Cd2Pb6TeSSe6 (I4mm) was studied in PBEsol, where its electronic DOS in a window of about ±0.4 eV centered on the Fermi energy equals 0.094 states/eV per atom. SrZnGe (P-6m2) was studied in r²SCAN+D3(BJ), where its electronic DOS in a window of about ±0.4 eV centered on the Fermi energy equals 0.300 states/eV per atom. Within PBEsol, the Sb_Si defect in NiSi (Pmmn) (1-in-16 replacement) is found to have an electronic DOS in a window of about ±0.4 eV centered on the Fermi energy of 0.346 states/eV per atom. The neutral V_Al defect (site 1 of 4) in Al9Ag2Ti (P4/mmm) (supercell size: 48 atoms) was studied in OFR2, where its electronic DOS in a window of about ±0.4 eV centered on the Fermi energy equals 0.399 states/eV per atom. Within AM05, C15 Cr2Ta is found to have an electronic DOS in a window of about ±0.4 eV centered on the Fermi energy of 1.040 states/eV per atom. Ca3Ta3WN7Cl (Cm) (close pair) was studied in HISS, where its electronic DOS in a window of about ±0.4 eV centered on the Fermi energy equals 0.253 states/eV per atom. The neutral V_Si defect (site 4 of 5) in Mo5Nb5Si6 (P1) (supercell size: 32 atoms) was studied in HSE06, where its electronic DOS in a window of about ±0.4 eV centered on the Fermi energy equals 0.443 states/eV per atom. A neutral Hf vacancy (site 4 of 4) in Hf4Ti2CN5 (P3m1) (48-atom cell) was studied in r²SCAN, where its electronic DOS in a window of about ±0.4 eV centered on the Fermi energy equals 0.286 states/eV per atom. Within r²SCAN+SOC, the neutral V_Zn defect (next to 3 Pd and 9 Zn) in Zn5Pd (P-62m) (supercell size: 36 atoms) is found to have an electronic DOS in a window of about ±0.4 eV centered on the Fermi energy of 0.268 states/eV per atom. Within PBEsol, the neutral V_As defect (site 2 of 4) in PdCoAs6 (C2/m) (supercell size: 32 atoms) is found to have an electronic DOS in a window of about ±0.4 eV centered on the Fermi energy of 0.334 states/eV per atom. The Sc_La defect in CuLa2O4 (Cmce) (1-in-8 replacement) was studied in HSE06, where its electronic DOS in a window of about ±0.4 eV centered on the Fermi energy equals 0.115 states/eV per atom. The Ta_Nb defect in NbYN2 (P63/mmc) (1-in-8 replacement) was studied in optB88-vdW, where its electronic DOS in a window of about ±0.4 eV centered on the Fermi energy equals 0.029 states/eV per atom. AlRh3 (Pmmn) was studied in r²SCAN, where its electronic DOS in a window of about ±0.4 eV centered on the Fermi energy equals 0.898 states/eV per atom. TaZr3Y3N8 (R-3m) was studied in optB88-vdW, where its electronic DOS in a window of about ±0.4 eV centered on the Fermi energy equals 0.182 states/eV per atom. Within HSE06, the Ti_Cr defect (site 1 of 3) in Cr3W5N8 (P3m1) (Ti doping level: 16.7%) is found to have an electronic DOS in a window of about ±0.4 eV centered on the Fermi energy of 0.265 states/eV per atom, a degree of spin polarisation around EF of 10.74 %, a total spin magnetic moment of the cell of 11.32 μ_B and a highest spin magnetic moment among all atomic sites of 2.013 μ_B. Within HISS, Sb substituting for Ge (4-fold site) in Ti2IrGe2 (C2/m) (1 in 12) is found to have an electronic DOS in a window of about ±0.4 eV centered on the Fermi energy of 0.364 states/eV per atom. The Sc_Hf defect in HfCrAs2 (P-3m1) (1-in-8 replacement) was studied in r²SCAN, where its electronic DOS in a window of about ±0.4 eV centered on the Fermi energy equals 0.430 states/eV per atom, its total spin magnetic moment of the cell equals 0.000 μ_B and its highest spin magnetic moment among all atomic sites equals 3.152 μ_B. Within r²SCAN, Pb substituting for Mg in SrMg2InGe (I4mm) (1 in 10) is found to have an electronic DOS in a window of about ±0.4 eV centered on the Fermi energy of 0.328 states/eV per atom. Within r²SCAN, the Sb_Nb defect in NiAs-type NbS (P63/mmc) (1-in-24 replacement) is found to have an electronic DOS in a window of about ±0.4 eV centered on the Fermi energy of 0.605 states/eV per atom. The neutral V_Ni defect (site 1 of 3) in Ni7Ti (P-6m2) (supercell size: 24 atoms) was studied in PBEsol, where its electronic DOS in a window of about ±0.4 eV centered on the Fermi energy equals 1.316 states/eV per atom, its degree of spin polarisation around EF equals -26.96 %, its total spin magnetic moment of the cell equals 4.674 μ_B and its highest spin magnetic moment among all atomic sites equals 0.420 μ_B. Within r²SCAN+rVV10, PbCoRuO6 (P312) is found to have an electronic DOS in a window of about ±0.4 eV centered on the Fermi energy of 0.406 states/eV per atom, a degree of spin polarisation around EF of 47.53 % and a highest spin magnetic moment among all atomic sites of 1.027 μ_B. The Si_Fe defect in L12 Pt3Fe (Pm-3m) (1-in-8 replacement) was studied in TM (remark: not the ground state), where its electronic DOS in a window of about ±0.4 eV centered on the Fermi energy equals 0.932 states/eV per atom, its degree of spin polarisation around EF equals -30.69 %, its total spin magnetic moment of the cell equals 31.19 μ_B and its highest spin magnetic moment among all atomic sites equals 3.299 μ_B. In5Zn2Zr4 (P2/m) was studied in PBEsol, where its electronic DOS in a window of about ±0.4 eV centered on the Fermi energy equals 0.481 states/eV per atom, its Voigt–Reuss–Hill shear modulus equals 58.36 GPa, its modulus of elasticity (Hill average) equals 146.7 GPa, its Poisson's ratio (Voigt–Reuss–Hill average) equals 0.257, its isotropic aggregate VP equals 4.731 km/s and its polycrystalline transverse sound velocity equals 2.706 km/s. GaPt2Mg (P4/mmm) was studied in HLE17, where its electronic DOS in a window of about ±0.4 eV centered on the Fermi energy equals 0.326 states/eV per atom.